Computed values

| Compound | Functional | Remark | Result |
|---|---|---|---|
| InS(010)/Bi2O2Te(103) heterojunction, fit 2 | r2SCAN+rVV10 with HSE06 band edges | - | valence offset (film less substrate) -0.448 eV; conduction offset (film less substrate) 1.24 eV |
| amorphous Al0.7Y0.3O1.5 on GaN | r2SCAN with hybrid band edges | a learned potential made the glass | hole barrier 1.38 eV |